Calculated properties

[DFT-LDA] monoclinic In₂Al₅AsSb₄P₂ in No. 8 (remark: doubtful: it includes the strain energy of another functional's geometry): heat of formation = -0.25 eV atom⁻¹
[DFT (PBE)] tetragonal CdAlInTe₄ in No. 82: heat of formation = -0.43 eV atom⁻¹
[PET-OMat-S (machine-learned potential)] tetragonal Ni₈Ag₂Cu₂Sn₃Sb in No. 139: heat of formation = -0.09 eV atom⁻¹
[DFT (PBEsol)] orthorhombic FePtPdNi in No. 47: heat of formation = -0.12 eV atom⁻¹
[PBE+D3(BJ)] monoclinic SnMoS₄ in No. 12: heat of formation = -0.44 eV atom⁻¹
[rev-vdW-DF2] trigonal CrAsBr in No. 156, 2D sheet, 1-layer slab: heat of formation = -0.13 eV atom⁻¹
[MACE-MPA-0 (machine-learned potential)] hexagonal TlSe (thallium monoselenide) in No. 194: heat of formation = -0.20 eV atom⁻¹; vs measured: TlSe (I4/mcm): formation enthalpy = -14.57 kcal/mol (298 K)
[r2SCAN+rVV10] cubic Sr₃In in No. 225 (remark: doubtful: it includes the strain energy of another functional's geometry): heat of formation = -0.20 eV atom⁻¹
[DFT (PBEsol)] tetragonal stannous oxide, 2D sheet, 1-layer slab (remark: doubtful: it includes the strain energy of another functional's geometry): heat of formation = -1.25 eV atom⁻¹
[DFT (PBEsol)] cubic Cs₂PbSnBr₆ in No. 225: heat of formation = -1.39 eV atom⁻¹
[PET-MAD-S 1.6+D3(BJ) (machine-learned potential)] monoclinic Ti₃F₆Br₄Cl₂ in No. 12: heat of formation = -2.62 eV atom⁻¹
[MACE-MPA-0 (machine-learned potential)] 3R-NbSe2 in R3m (remark: doubtful: it includes the strain energy of another functional's geometry): heat of formation = -0.83 eV atom⁻¹
[DFT-LDA] monoclinic Ir₂PtNiSi₄ in No. 6 (remark: doubtful: it includes the strain energy of another functional's geometry): heat of formation = -0.70 eV atom⁻¹
[PBE+D3(BJ)] hexagonal MoSeTe in No. 186: heat of formation = -0.47 eV atom⁻¹
[LAK] trigonal LaYO₃ (lanthanum yttrium oxide) in No. 164 (remark: doubtful: it includes the strain energy of another functional's geometry): heat of formation = -3.80 eV atom⁻¹
[WC] Li2TaNbO6 in R-3: heat of formation = -2.84 eV atom⁻¹
[DFT (PBEsol)] monoclinic TaMoSe₄ in No. 8, 2D sheet, 1-layer slab (remark: doubtful: it includes the strain energy of another functional's geometry): heat of formation = -0.74 eV atom⁻¹
[r2SCAN+D3(BJ)] monoclinic Bi₂Sb₂Se₃Te₃ in No. 6 (remark: doubtful: it includes the strain energy of another functional's geometry): heat of formation = -0.26 eV atom⁻¹
[DFT-LDA] orthorhombic TiSiO₄ (titanium orthosilicate) in No. 65: heat of formation = -3.24 eV atom⁻¹
[r2SCAN meta-GGA] monoclinic KSbS₂ in No. 15: heat of formation = -0.88 eV atom⁻¹
[DFT-LDA] SnSi2Ge3 in P3m1 (remark: doubtful: it includes the strain energy of another functional's geometry): heat of formation = 0.09 eV atom⁻¹
[PET-OMat-S (machine-learned potential)] Ru2Ni3PtAl6 in Cm: heat of formation = -0.74 eV atom⁻¹
[PBE+D3(BJ)] In3GaSb2P2 in Amm2: heat of formation = -0.09 eV atom⁻¹
[DFT-LDA] monoclinic ZrTiPt₂Te₈ in No. 10 (remark: doubtful: it includes the strain energy of another functional's geometry): heat of formation = -0.59 eV atom⁻¹
[PBE+D3(BJ)] trigonal AuCuSn₂ in No. 156 (remark: doubtful: it includes the strain energy of another functional's geometry): heat of formation = -0.13 eV atom⁻¹
[PET-OMat-S (machine-learned potential)] trigonal Cd₂PbHg₃S₃Se₃ in No. 157: heat of formation = -0.36 eV atom⁻¹
[r2SCAN meta-GGA] orthorhombic NiIn₄ in No. 68 (remark: doubtful: it includes the strain energy of another functional's geometry): heat of formation = -0.08 eV atom⁻¹
[DFT (PBEsol)] RbAlF4 in P4/mbm: heat of formation = -3.34 eV atom⁻¹
[PBEsol+D3(BJ)] In2SiGeO7 in Cm (remark: doubtful: it includes the strain energy of another functional's geometry): heat of formation = -1.98 eV atom⁻¹
[r2SCAN meta-GGA] rhombohedral In₂Ga₂AlP₅ in No. 160: heat of formation = -0.47 eV atom⁻¹
[PBE+D3(BJ)] monoclinic MoReS₂Se₂ in No. 8: heat of formation = -0.57 eV atom⁻¹
[DFT-LDA] rhombohedral InGaNAs in No. 160: heat of formation = -0.21 eV atom⁻¹